First-principles data

* gamma-nickel orthosilicate, F_O, 1 out of 16: r²SCAN cell spin magnetic moment 15 μB, highest spin moment of any atom 1.696 μB
* monoclinic PtSSe3Zr [Pm], neutral S_Se (site 3 of 3), 24-atom supercell: DFT-LDA theoretical maximum gap around the Fermi energy 0.233 eV, theoretical energy gap between occupied and unoccupied states 0.233 eV
* tetragonal BrCl5MnTl2 [I4mm]: vdW-DF-cx highest spin moment of any atom 2.708 μB
* tetragonal Al5NiY [P4/mmm]: r²SCAN unit-cell parameter a 4.202 angstrom, c lattice constant 6.800 angstrom
* cubic Mo2Ta [Fd-3m]: r²SCAN DOS within ~0.4 eV of EF 0.899 states/eV per atom
* (11-20) rhombohedral AgBaGaMg surface [R3m], 9.4 Å thick: PET-OMat-S (machine-learned potential) surface energy per unit area 0.5 J/m²
* Mn2IrSi [F-43m], (110) surface, 4.1 Å film: DFT-LDA E_vac − EF 4.5 eV
* ScCu2Al [Fm-3m], (110) surface, 8.7 Å film: HSE DOS within ~0.2 eV of EF 0.360 states/eV per atom
* hexagonal NbNi3 [P63/mmc]: MS-PBEl DOS within ~0.2 eV of EF 0.544 states/eV per atom
* (10-10) trigonal Ag3InMg2 surface [P-3m1], 4.1 Å thick: HSE (remark: doubtful: it includes the strain energy of another functional's geometry) surface energy per unit area 0.9 J/m²
* (001) cubic InPd surface [P213], 10.4 Å thick: TM (remark: doubtful: it includes the strain energy of another functional's geometry) surface energy per unit area 1.3 J/m²
* rhombohedral MoTa6 [R-3m], Nb_Ta (next to 3 Mo and 11 Ta), 1 out of 24: GGA-PBEsol DOS within ~0.4 eV of EF 1.169 states/eV per atom
* rhombohedral MgS7Zn6 [R3m]: DFT-LDA theoretical maximum gap around the Fermi energy 2.264 eV, theoretical energy gap between occupied and unoccupied states 2.264 eV
* (11-20) rhombohedral BeCd2S4Zn surface [R3m], 3.8 Å thick: r²SCAN E_vac − E_CBM 3.5 eV
* Y3FeAg [P21/m]: SG4 DOS within ~0.2 eV of EF 1.153 states/eV per atom
* MoS4V, 2D slab: WC DOS within ~0.4 eV of EF 0.544 states/eV per atom